Crystal  Space group  System  Functional  Remark  Result
gaseous NI⁻  -  quartet, in loosely held pieces, anion of: nitrogen monoiodide  PBE0-D3(BJ)//ωB97X-D3(BJ)  -  doublet–quartet electronic energy gap (E_D − E_Q) 0.27 eV
cubic SrTiO3  Pm-3m  Fe on Sr's site  r2SCAN  -  Fe–O nearest-neighbour bond length for charge +2 1.87 Å; Fe off-site displacement, q = +2 1.07 Å; Fe–O nearest-neighbour bond length for charge +1 1.97 Å; Fe off-site displacement, q = +1 1.01 Å; Fe–O nearest-neighbour bond length for charge 0 2.07 Å; Fe off-site displacement, q = 0 0.96 Å
Si  Fd-3m, #227  ordered alloy with selenium at a site fraction x = 1/16 on the silicon sublattice, neutral Si15Se cell of symmetry F-43m, in tension along [111], other stresses relaxed  r2SCAN  the structure may change to another form before the highest stress  smallest silicon–selenium separation at maximum stress between atoms that were neighbours at zero strain 2.47 Å; largest separation of initially neighbouring silicon and selenium atoms at the highest stress reached 4.19 Å; shortest Si–Si bond length at peak stress among bonds present in the unstrained crystal 2.31 Å; length of the longest original Si–Si bond at the stress maximum 2.80 Å
ZnO  -  Si at the Zn position adjacent to the Zn vacancy (Si_Zn–V_Zn), in its lowest form at each charge  HSE06  not checked against measurements  transition level ε(1+/0) measured from the VBM 0.57 eV; linear pressure coefficient of ε(+1/0) − E_VBM -17 meV/GPa; d[E_C − ε(+1/0)]/dP 33 meV/GPa
P42/nmc tetragonal ZrO2:(Al,F), Al on 12.5% of cation sites, F on 6.25% of anion sites  -  stress-free, one quasi-random Zr28Al4O60F4 cell  r2SCAN  the same calculation in r2SCAN+rVV10 missed its lab check; the tetragonal cell is distorted, and is tetragonal only on average  orientationally averaged static dielectric constant, clamped cell 37.7; smallest principal static relative permittivity, strain-clamped 18.5; median principal value of the static relative permittivity tensor, constant strain 42.1; largest eigenvalue of the static dielectric tensor at fixed strain 52.3
clean Si(001)-2×1, with one Ge atom just under the site  -  reaction SiH3CH3(g) → SiH2CH3* + H* (dissociative adsorption) at the two atoms of one dimer (bare Si and bare Si), 2.36 nm² cell  r²SCAN+rVV10  -  d(Si–Si) at the TS (bond formed) 2.81 Å; d(H–Si) at the TS (bond formed) 1.58 Å; d(Si–H) at the TS (bond cleaved) 1.77 Å; lower bound on the size of the imaginary frequency along the reaction coordinate at the TS 173 cm⁻¹
Ge-substituted 3C-SiC (F-43m, 1.56% of the C sublattice, dopant concentration 7.6×10²⁰ cm⁻³)  -  periodic array of neutral dopants, at the undoped r2SCAN lattice, no spin-orbit coupling  HSE06 on r²SCAN geometries  not checked against measurements  conduction band velocity renormalization v/v_undoped at the nominal Fermi level for one electron per dopant (corrected for Brillouin-zone folding) 1; spectral weight of the unfolded conduction band at the level corresponding to one electron per dopant 97 %; relative Ge weight in conduction-band states at the one-electron-per-dopant filling level 1.5 %; conduction-band character from the original atom on the dopant site before substitution, at the one-electron-per-dopant Fermi level 0.4 %
the gas-phase reaction cyclo[CH2CH2CH2CH2CH2] → cyclo[CH2CH2CH2CHCH] + H2  -  -  RPBE//PBE0-D3(BJ)  not checked against measurements  ΔH_rxn at 298 K 92.5 kJ mol⁻¹
interstitial H in amorphous In-Ga-Zn oxide (In:Ga:Zn = 2:1:2)  -  161-atom sample no. 5, Fermi level at the conduction band minimum, against ½H2  HISS  a learned potential made the glass; not checked against measurements; the trap may ionise in a larger cell; includes a lasting rearrangement of the glass  formation energy at the energetically preferred site for a hydroxyl beside a pair of trapped electrons, net charge -1 0.26 eV
tetragonal CaSi2  -  r2SCAN structure  LAK + Boltzmann transport with a constant mean free path  the same calculation in r2SCAN missed its lab check  initial slope dρ_H/dB of the ordinary Hall resistivity for B ∥ a at 295 K (negative if electron-like) 1.83 ×10⁻¹⁰ m³/C; ordinary weak-field Hall coefficient at 295 K with the field along the c axis (negative for electron-like carriers) 0.771 ×10⁻¹⁰ m³/C; ordinary Hall coefficient R_0 in the weak-field limit at 295 K, averaged over directions (negative for electron-like carriers) 1.48 ×10⁻¹⁰ m³/C
gas-phase electron-impact dissociative ionization WCl5(SH) + e⁻ → Cl⁺ + WCl4(SH) + 2e⁻  -  -  PBE0-D3(BJ)//ωB97X-D3(BJ)  not checked against measurements  thermodynamic threshold energy at 0 K 14.82 eV
a-In2O3  -  O atom (bonded to 3 In; 3.42 Å from the defect) at interstitial H (charge +1; as a hydroxyl; nearest metals In at 2.7 Å, In at 2.8 Å, In at 3.1 Å, In at 3.2 Å and In at 3.2 Å)  LAK on r²SCAN geometries  such values missed their lab check; a learned potential made the glass; includes a lasting rearrangement of the glass  ¹⁷O quadrupolar coupling constant C_Q 5.67 MHz
interstitial C at the (011) twin boundary in C54 TiSi2  -  3.53 solute atoms per nm², with a the shortest axis and c the longest  r²SCAN + Landauer transport  this method missed its lab check on pure metals' clean boundaries  added area-specific resistance vs. the undoped boundary 1.23 fΩ m²; area-normalized resistance 2.05 fΩ m²; mean electron reflectance 55.6 %; G/A (Landauer) 0.2715 ×10¹⁵ S/m²
hydrogen-free silicon oxycarbide glass with 9 atomic percent carbon (simulated as Si42C10O64)  -  one NO molecule, at one cell's bottleneck, in a ring of 7 Si and 7 O atoms, centred 2.29 Å from the nearest atom of the undisturbed glass, closest contact O to O 2.50 Å  rev-vdW-DF2 on r²SCAN+rVV10 geometries  not checked against measurements; the glass is a bond-switching model; the search can miss sites where the gas takes an electron or reacts; the barrier is only a lower bound for its path  percolation barrier for permeation through the glass, measured from the free gas 0.55 eV; migration energy E_m (deepest site to the peak of the lowest-barrier path across the glass) 0.91 eV
gaseous ZrCl4(PH3)⁻  -  doublet, anion of: tetrachloro(phosphine)zirconium  ωB97X-D3(BJ)  -  distance from central Zr to ligand Cl 2.453 Å; d(Zr–P) 2.703 Å; smallest angle subtended at zirconium by two bonded chlorine atoms 97 deg; max. bond angle Cl-Zr-Cl 136 deg; smallest angle between Zr–Cl and Zr–P bonds at the same Zr atom 79 deg; maximum Cl-Zr-P angle 171 deg
GaAs  F-43m  ordered alloy with S on 1 of 8 As sites, neutral Ga8As7S cell of symmetry F-43m, in tension along [111], other stresses relaxed  PBEsol  -  tensile Cauchy stress σ at a strain of 1% 0.91 GPa; tensile Cauchy stress σ at a strain of 2.5% 2.29 GPa; tensile Cauchy stress σ at a strain of 5% 4.63 GPa; tensile Cauchy stress σ at a strain of 7.5% 6.78 GPa; tensile Cauchy stress σ at a strain of 10% 8.50 GPa; tensile Cauchy stress σ at a strain of 12.5% 9.50 GPa